First-principles data

SrZn2F6 (P-31m, trigonal)
functional: r²SCAN
electron effective mass mn* (density of states): 0.54 m_0
effective density of states in the conduction band at room temperature: 9.8e+18 per cm³
energy difference between the first and second conduction bands: 3.83 eV
hole effective mass mp*: 7.7 m_0
valence band DOS mass: 12 m_0
valence-band effective DOS at room temperature: 1e+21 per cm³

RuIn4 (Im-3m, cubic)
functional: r²SCAN
V/N: 24.0 Å3/atom

InSn2Bi (Fm-3m)
functional: r²SCAN+rVV10
ε″ (interband, 3 eV): 8.0
ε″ (interband, 5 eV): 2.4

Ni13Pt2 (P-1, triclinic)
functional: r²SCAN
average Ni Bader charge: 0.10 e
average Pt Bader charge: -0.67 e

yttrium borate (YBO3) (Ama2, orthorhombic)
functional: r²SCAN
calculated Eg: 5.21 eV

Ag6RuF12 (R-3)
functional: r²SCAN
energy offset ΔE to the next same-spin valence band: 0.00 eV

LaNiCuSi2 (P4/nmm, tetragonal)
functional: r²SCAN
shear modulus μ: 73.5 GPa
Young's modulus E: 184 GPa
Poisson's ratio (μ): 0.25
theoretical density: 6.39 g/cm³
bulk modulus under hydrostatic loading: 123 GPa
AU: 0.39

FeGa4Al (I4/mcm, tetragonal)
functional: r²SCAN
remark: metallic, and in good metals electrons carry most of the heat
B/G: 1.73
longitudinal sound velocity: 4.92 km s⁻¹
transverse sound velocity: 2.81 km s⁻¹
average sound speed v_avg: 3.12 km s⁻¹
Debye temperature: 371 K
minimum lattice thermal conductivity: 0.93 W/m·K